{"compound": "ScAuAg", "system": "(100) film, about 9 Å thick, with Pd for the outermost Ag", "method": "mTASK", "density of electronic states g(E) within roughly 0.2 eV on either side of the Fermi level [states/eV per atom]": 0.610}